Computed values

GGA-PBE run on hexagonal LiI, (10-10) surface plane, slab thickness = 15.8 Å finished: ionization potential (IP) = 6.57 eV; vs measured: LiI (Fm-3m): ionisation energy 7.3 eV (photoemission threshold)